Simulation summary

r2SCAN0 run on cubic Ca₄H₇F (space group #215) (remark: doubtful: it includes the strain energy of another functional's geometry) finished: energy of mixing from CaF2 and CaH2 in the Fm-3m structure = 0.609 meV/atom